DFT results

We ran HSE06 hybrid DFT on a copper interstitial defect (Cu_i) in monoclinic HfO2 (space group P21/c) (net spin 0 μB at charge +1 and 1 μB at charge 0) (remark: one charge is never the lowest (negative U)) and found that its mass-weighted displacement ΔQ between the charge states (+1/0) is 3.00 amu^½ Å and its largest displacement of an atom between the charge states (+1/0) is 0.18 Å.